With r²SCAN+rVV10, we obtain for one CH4 molecule in a-SiO2 (normal density, bond-switching model) (most stable site in a single supercell, center 3.07 Å from the nearest unperturbed host atom, shortest guest–host distance d(H–O) = 2.56 Å) (remark: not checked against measurements; the glass is a bond-switching model) a solution energy E_sol (gas-phase reference, negative = bound) of -0.31 eV and an E_sol(with ZPE) − E_sol(without ZPE) of 0.06 eV.